{"compound": "GaInAg2Mg4S8", "space_group": "Amm2", "method": "DFT (PBEsol)", "energy of formation [eV per atom]": -0.94}
{"compound": "Cd2GeAs4", "space_group": "Pnma", "method": "PET-OMAD-S+D3(BJ) (machine-learned potential)", "energy of formation [eV per atom]": 0.00}
{"compound": "CdNa2GeO4", "space_group": "I-4", "method": "MACE-MPA-0 (machine-learned potential)", "energy of formation [eV per atom]": -1.74}
{"compound": "MgAl2B6", "space_group": "P6/mmm", "method": "r2SCAN meta-GGA", "energy of formation [eV per atom]": -0.14}
{"compound": "ZnNiY2O6", "space_group": "R-3", "method": "r2SCAN+rVV10", "energy of formation [eV per atom]": -2.60}
{"compound": "Cu8In6Sn6BiSb3", "space_group": "Pm", "method": "HSE06 hybrid DFT", "remark": "doubtful: it includes the strain energy of another functional's geometry", "energy of formation [eV per atom]": 0.02}
{"compound": "In2GaP3", "space_group": "Cm", "method": "PET-OMat-S (machine-learned potential)", "energy of formation [eV per atom]": -0.27}
{"compound": "Ni5Zn2As", "space_group": "I4/mmm", "method": "PET-OMat-S (machine-learned potential)", "energy of formation [eV per atom]": -0.20}